DFT results

* a-InGaZnO4 at a low density of 5.53 g/cm³, O atom (bonded to 3 In and 1 Ga; 3.36 Å from the defect) at an O vacancy holding one H (charge +1; as H on metal; the missing O was bonded to 3 In and 1 Ga; nearest metals Ga at 1.9 Å, In at 2.5 Å, In at 2.5 Å, In at 2.6 Å and Ga at 3.3 Å): r2SCAN meta-GGA (remark: not checked against measurements; a learned potential made the glass; without the cell's charged background, about 0.2 eV higher per unit of positive charge; with the core hole its sign may differ) initial-state O 1s binding-energy shift (relative to its element's mean in the defect-free film) 0.11 eV, initial-state O 1s binding-energy shift (relative to the same atom without the defect) 0.15 eV